Calculated properties

HSE predicts that the lead tin oxide PbSn2O6 (#8) has a calculated energy gap of 2.11 eV.